Calculations on NbCrF6 [P4/mmm, tetragonal] with DFT-PBEsol yield a N(E) within ~0.2 eV of E_F of 0.759 states/eV per atom, a spin polarization ratio near the Fermi energy of 34.33 % and a maximum atom-resolved spin moment of 2.944 μ_B.